First-principles data

At the DFT-PBEsol level, Ni-decorated Σ5 (310)[001] symmetric tilt GB in face-centred cubic Al (0.99 solute atoms per nm²) (remark: the same calculation in r2SCAN missed its lab check) shows an energy change on moving the solute from its most stable bulk Al site to the most stable segregation site (negative if bound) of -0.97 eV.